| formula | space group | system | theory | remark | result |
|---|---|---|---|---|---|
| substitutional S on Ni sites at the NiAl(110)/O-terminated α-quartz SiO2(0001) coincidence interface | - | one solute atom per 1.74 nm², matched at 15:8 surface cells, rotated by 30°, SiO2 strained by 2.9% and 0.8% | PBEsol | the same calculation in r2SCAN missed its lab check; an idealized interface, with no sites tried inside the SiO2; the partner has distorted; the fracture surfaces are metastable; a lower, rearranged form isn't counted; the conductor would break within itself first; the bare oxygen-rich face may have a lower form | Rice-Wang change in work of separation per solute atom, solute on the NiAl fracture surface (negative if embrittling) -1.07 eV |
| AlN, layered hexagonal, buckling suppressed by constraint, cation-site dopants Ga (12.5%) and Y (12.5%) | - | stress-free, one quasi-random Al36Ga6Y6N48 cell | HSE06 on r2SCAN+rVV10 geometries | not checked against measurements | VBM relative to wurtzite, aligned at the anions 0.99 eV; conduction band edge position relative to the wurtzite conduction band edge, aligned at the anions 0.13 eV |
| Al,W-codoped polar orthorhombic Hf0.5Zr0.5O2 (Pca2₁) with 6.25% Al and 3.12% W on the cation sites | - | stress-free, one quasi-random Zr15Hf14Al2WO64 cell, uniform polarization reversal with the polar and spacer layers swapping roles | r2SCAN | the same calculation in r2SCAN+rVV10 missed its lab check; another path to the same state is lower; real films switch at far lower fields | Ec,int from the path's maximum slope, forward direction 6.5 MV/cm; intrinsic coercive field from the maximum slope of the switching path, backward 5.9 MV/cm |
| AlN, layered hexagonal, buckling suppressed by constraint, cation-site dopants Mg (8.33%) and Zr (8.33%) | - | clamped to the wurtzite phase's (0001) plane at 0% biaxial strain, one quasi-random Al40Mg4Zr4N48 cell | r2SCAN+rVV10 | not checked against measurements | a-axis length 3.174 angstrom; cell parameter c 4.491 angstrom |
| Al(CH3)3Cl* + NiCl* → Al(CH3)2Cl* + Ni(CH3)Cl* on Ni(111) | - | - | harmonic transition-state theory on RPBE//rev-vdW-DF2 | a bond is so stretched that an adsorbate may be little more than its pieces; a pose with a barely broken bond is lower; the path may rise further; the path may not begin at the reactant's pose; only an estimate, as no saddle converged | log10 of the reverse rate constant in s⁻¹ at 300 °C, per site at unit coverages 3.1 |
| cubic diamond (carbon) | - | substitutional Mn, charge +1, spin 1, about C3v symmetry, nucleus: Mn with 12 C at 1.77 to 2.56 Å, part of the defect and with the most spin | PBEsol on HSE06 geometries | not checked against measurements | CQ(⁵⁵Mn) 1.17 MHz |
| O vacancy with extra NH, near the a-HfO2/a-In2O3 interface | - | 0.6 Å into the amorphous In2O3 from interface 1 | HISS | one site in one model; the passivant doesn't stay bonded at the defect; the defect moves or rebonds away from this site; includes a wider rearrangement of the stack; the same calculation in HSE06 missed its lab check | (+6/+5) charge transition level above the VBM of amorphous In2O3 1.28 eV |
| hydroxylated (-111) surface of monoclinic ZrO2 with 4.5 bridging OH groups per nm² | - | band of the Hf-O stretch of O bonded to Hf and two Zr (one mode per cell) at the reacting site after the step O-H* + HfCl4 → O-HfCl3* + HCl, 1.3 nm² cell | r2SCAN+rVV10 | such values missed their lab check in r2SCAN+rVV10; the product may have lower forms | harmonic normal-mode frequency 652 cm⁻¹; harmonic frequency ω of the deuterated analog (D for H) 660 cm⁻¹ |
| B out-diffusion at the Rh(110) surface | - | 1.6 B atoms/nm², from its most stable site up to 2.15 Å deep to that on the surface | RPBE + harmonic transition-state theory on rescaled rev-vdW-DF2 geometries and vibrations | not checked against measurements; a host atom moved far off its site | log₁₀[k(200 °C)/s⁻¹] 10.5; log₁₀[k(300 °C)/s⁻¹] 10.9; log₁₀[k(400 °C)/s⁻¹] 11.2 |
| Cu | Fm-3m | Br migration by the interstitial mechanism, on the way Br takes a site of Cu and pushes that atom out | r2SCAN+rVV10 + harmonic transition-state theory on rescaled r2SCAN geometries and vibrations | not checked against measurements; the small cell strains the interstitial, raising its energy; the small cell strains the saddle, raising its energy; one saddle of the network is mostly a move of host atoms, with an assumed prefactor; one hop wasn't confirmed by a DFT saddle, so a barrier may be higher; most of the impurity would be trapped at vacancies, so a measured diffusivity would be lower | base-10 logarithm of the diffusivity D (m²/s) at 100 °C -11.7; base-10 logarithm of the diffusivity D (m²/s) at 400 °C -9.9; base-10 logarithm of the diffusivity D (m²/s) at 800 °C -9.1; diffusion activation energy Q (from the slope of the Arrhenius plot at 400 °C) 0.29 eV; log10 of the diffusion pre-exponential factor D0 (m²/s) at 400 °C -7.7 |
| c-BAs | - | S_As, neutral, 1 unpaired electron, 1e20 defects/cm³, 300 K, relaxation-time approximation | HSE06 (partly with r2SCAN force constants) + T-matrix and Boltzmann transport | the same calculation in r2SCAN missed its lab check; leaves out scattering by the defect's spin or reorientation; from a small supercell, whose images affect the defect strongly; the force constants are rough | phonon frequency f_50 at 50% of the accumulated κph 3.2 THz; MFP below which phonons contribute 50% of the lattice thermal conductivity 250 nm |
| elementary step RhF6* → RhF5* + F* on RhAl(110) (Al/Rh termination, C2H5 precoverage 4.0 nm⁻²) | - | 1.01 nm² cell | optB88-vdW//rev-vdW-DF2 | the same calculation in rev-vdW-DF2 missed its lab check on clean surfaces' barriers; the layer rearranges into a higher form than its reference, and a lower one may exist; any barrier to entering the layer is left out | Ea,app (from the gas-phase reactant) -7.14 eV |
| cubic ZrC | Fm-3m | Sc diffusion by exchange with a vacancy, on Zr's site, paired with a vacancy of Zr, rich limits set by the pure elements or spontaneous vacancies, ignoring other compounds | PBEsol on r2SCAN geometries | the same calculation in r2SCAN missed its lab check; a lower path may be missing; diffusion in real samples may be far faster | Q with thermal equilibrium vacancies (Zr-rich limit) 12.07 eV; Q with thermal equilibrium vacancies (C-rich limit) 11.10 eV |
| CF2 adsorbed on the clean Ru(10-10) surface | - | coverage 1.09 per nm², intact | r2SCAN+rVV10 | at best metastable, as a reacted form is lower in r2SCAN+rVV10 | shortest bond from adsorbate F to surface Ru 2.38 angstrom; shortest bond from adsorbate C to surface Ru 2.05 angstrom; largest adsorption-induced change in C-F bond length 0.131 angstrom |
| amorphous Si3N4 with 4.3 NH2 and 4.3 NH per nm² | - | etch step (*N)SiF3 + HF(g) + H2O(g) → *NH + H2O(g) + SiF4(g) (HF breaking the last Si-N back bond, with H2O as the proton's relay; once the site has reacted with 2 HF; the site also has a dative bond to *NH2), at the Si that starts bonded to F at 1.61, F at 1.61, F at 1.63, N at 1.72 and N at 2.15 Å, whose 1.72 Å bond breaks, 1.16 nm² cell | transition-state theory on rev-vdW-DF2//r2SCAN+rVV10 | r2SCAN+rVV10 missed its lab check on barriers; a higher saddle may lie on the way; its edge-sharing tetrahedra may be unusually reactive; one patch of a glass that a learned potential made; one site of one small amorphous model; the surface is metastable, as it has a lower form | log base 10 of the per-second reaction rate constant of the adsorbed species at 25 °C -14.2; log base 10 of the per-second reaction rate constant of the adsorbed species at 250 °C -3.3; log base 10 of the per-second reaction rate constant of the adsorbed species at 600 °C 2.4 |
| amorphous SiO2 with 4.1 Si-CH3 groups/nm² | - | O atom (in C12H28HfO4; bonded to C and Hf; one of 3 alike) of reacted Hf(OiPr)4 (split into C9H21HfO3 (on O) and C3H7O (on Si)), coverage 0.34 per nm² | PBEsol ΔSCF on r2SCAN+rVV10 geometries | its lab check passed, but had no case like this; one small patch, and a learned potential made the glass; other products may be lower | O 1s BE (vs. E_vac of the adsorbate-free surface, one-point calibration to experiment) 536.19 eV; XPS chemical shift of O 1s from the substrate component -1.12 eV |
| sphalerite-structure AlN:(Mg,Ge) with 25 at.% Mg and 25 at.% Ge relative to all cations | - | stress-free, one quasi-random Al24Mg12Ge12N48 cell | r2SCAN+rVV10 | - | effective coordination number of nitrogen 3.8; average first-shell bond length of N 1.911 angstrom |
| Ir(EtCp)(chd) adsorbed on Ir(211) precovered with 7.7 CO per nm² | - | 1.82 nm² cell, chd: 1,3-cyclohexadiene | optB88-vdW//rev-vdW-DF2 | the same calculation in rev-vdW-DF2 missed its lab check on clean surfaces; an adsorbate's ring lies on the surface, and has nearly left its metal | binding energy to the surface (negative if bound) -2.32 eV; adsorption energy penalty vs. the clean surface (positive = weaker binding) 2.52 eV |
| oxygen vacancy with added nitrogen near the interface between Al2O3 and (001) germanium | - | 0.4 Å into the amorphous Al2O3 from interface 1, the upper (001) face of Ge against Al2O3 | HSE06 | one site in one model | net spin moment, q = 0 1 Bohr magnetons; length of the shortest bond formed by the N atom, with Ge, charge state 0 1.828 angstrom; IAO atomic charge of N for the defect in charge state 0 -0.96 e; largest local magnetic moment by Hirshfeld analysis, on Ge, charge state 0 0.28 Bohr magnetons |
| amorphous indium-zinc oxide (5:1 In:Zn) | - | O atom (bonded to 3 In and 1 Zn; 2.90 Å from the defect) at an O vacancy holding one H (charge +1; as H on metal; the missing O was bonded to 4 In; nearest metals In at 2.0 Å, In at 2.3 Å, In at 2.5 Å, In at 2.9 Å and Zn at 3.4 Å) | LAK on r2SCAN geometries | such values missed their lab check; a learned potential made the glass | ¹⁷O quadrupole coupling C_Q (eQV_zz/h) -1.91 MHz |
| rhombohedral AlLaO3 | - | (Ca_La + Mg_Al) complex, in its lowest form at each charge | DD-r2SCAN | rough, as the host's stress is far from linear; the pair may not be bound; not checked against measurements | lowest eigenvalue of the elastic dipole tensor in charge state -2, with the Fermi level at the VBM (positive for lattice expansion) 7.3 eV; median eigenvalue of Pij for q = -2 and EF = Ev (positive = lattice expansion) 7.7 eV; largest principal value of the elastic dipole tensor in charge state -2 with the Fermi level at the VBM (positive for lattice expansion) 7.7 eV |
| AlN | - | (Ga_Al + Li_Al) complex, charge -2, atom: Ga with 4 N at 1.88 to 1.98 Å, part of the defect | r2SCAN | - | QTAIM atomic charge of Ga in the ground state 1.59 e |
| Ni(tmeda)Cl2* + Al(C2H5)2* → Ni(tmeda)Cl* + Al(C2H5)2Cl* on the Al-terminated NiAl(100) surface | - | tmeda: tetramethylethylenediamine | harmonic transition-state theory on rev-vdW-DF2 | this method missed its lab check on barriers; further bonds break past the saddle | base-10 logarithm of the per-site forward rate constant in s⁻¹ at 200 °C and unit coverages 8.8; base-10 logarithm of the per-site forward rate constant in s⁻¹ at 300 °C and unit coverages 9.3; base-10 logarithm of the per-site forward rate constant in s⁻¹ at 400 °C and unit coverages 9.7; log10 of the reverse rate constant in s⁻¹ at 300 °C, per site at unit coverages 9.2 |
| the gas-phase ligand exchange ScH2Br + BH3 → ScH3 + BH2Br | - | - | collision-limit rate theory on CCSD(T)//ωB97X-D3(BJ) | not checked against measurements; no saddle was found, and the real rate may be far lower; the pair may be trapped as a complex | log10 of an upper bound on the high-pressure-limit rate coefficient in cm³ molecule⁻¹ s⁻¹ at 100 °C -30.1; log10 of an upper bound on the high-pressure-limit rate coefficient in cm³ molecule⁻¹ s⁻¹ at 200 °C -25.7; log10 of an upper bound on the high-pressure-limit rate coefficient in cm³ molecule⁻¹ s⁻¹ at 300 °C -22.8; log10 of an upper bound on the high-pressure-limit rate coefficient in cm³ molecule⁻¹ s⁻¹ at 400 °C -20.8 |
| diffusion of C in bulk bcc Ta | - | - | PBEsol | the same calculation in r2SCAN missed its lab check | Q = E_f + Em (E_f = 0 if no defect must form) 1.61 eV |
| aqueous conversion of [Ge(H3SiO4)2(OH)4]²⁻ (octahedral, singlet, ligand bound by 2 O, protonated at O ×6) to [Ge(H2SiO4)(H3SiO4)(OH)3]²⁻ (trigonal bipyramidal, singlet, ligand bound by 2 O, protonated at O ×5) | - | balanced by liquid water; ligand, in any protonation state: silicate | PBE0-D3(BJ)/SMD//B3LYP-D4 with no outer waters | not checked against measurements | standard Gibbs energy change at 25 °C -6.1 kJ/mol |
| O at an interstitial site in a-InGaZnO4 | - | at a site where it rests at charge 0 as a peroxide ion, with O bonded to Ga at 1.87 Å, Zn at 2.24 Å, and O bonded to Zn at 2.02 Å, Zn at 2.17 Å, In at 2.31 Å | r2SCAN | a learned potential made the glass; not checked against measurements, and a related check on crystals missed; the RPA puts such levels lower in energy; one site in one model; includes a lasting rearrangement of the glass | charge-state transition level (0/2−) under the CBM 0.86 eV |
| GaN | - | (Mg_Ga + P_N) complex, charge 0, spin 1/2, about C3v symmetry, nucleus: Ga with 3 N at 1.92 to 1.95 Å and 1 P at 2.23 Å, 2.23 Å from the atom with the most spin, mean of 3 alike | DD-PBE0 on HSE06 geometries | - | net spin within the atom's Voronoi cell 0.010 electrons |
| amorphous HfO2 with 6.7 OH per nm², then modified (OH replaced by Br: 6.7 per nm²) | - | recoil ejection of HfBr3 from the surface, kick along the outward normal to the group HfBr3 as a whole with ligands that it shared with its neighbours, which has 2 Hf-O and 1 Br-Hf bonds to the surface and whose Hf lies 2.07 Å below the highest atom, 1.19 nm² cell at 0 K, one trajectory after a recoil of 10.58 eV, the departing fragment being the kicked atoms with any ligands that hung on them, less any that have broken away | r2SCAN molecular dynamics | a learned potential made the glass | retarding force on the leaving fragment at 236.04 fs 1.81 eV/Å; retarding force on the leaving fragment at 281.03 fs -0.08 eV/Å |
| tetragonal ZnMgSe2 | P-4m2 | Mn_Zn, an ordered alloy | r2SCAN+rVV10 | - | unpaired-spin count for q = +1 4; unpaired-spin count for q = 0 5; Mn site-projected magnetic moment inside the PAW augmentation sphere, defect charge +1 4.13 Bohr magnetons; Mn site-projected magnetic moment inside the PAW augmentation sphere, defect charge 0 4.39 Bohr magnetons |
| B on Si's site near the interface of SiO2 on Si0.75Ge0.25(001) strained to Si | - | 1.1 Å into the amorphous SiO2 from interface 1, at a site bonded to 4 O, Fermi level at the VBM of Si0.75Ge0.25, against α-rhombohedral B and Si | r2SCAN | one site in one model; not checked against measurements | defect formation energy in charge state -1 2.28 eV |
| reaction [CrO2(OH)2] + C3H4O4 ⇌ [CrO2(C3H3O4)(OH)] + H2O in aqueous solution | - | ligand, in any protonation state: malonate | ωB97M-V/SMD//B3LYP-D4 with no outer waters | not checked against measurements, and ωB97M-V/SMD's mean absolute error on binding constants is 9.3 log units | common logarithm of the reaction equilibrium constant at 25 °C -4.8; ΔG° of reaction at 25 °C 27.3 kJ/mol |